Compound & Space group & Theory & net spin moment [Bohr magnetons per atom] \\
\hline
Sr4MnFe3O12 & Im-3m & r2SCAN+U & 0.75 \\
Gd4OsCl4 & C2/c & r2SCAN+rVV10 & 0.00 \\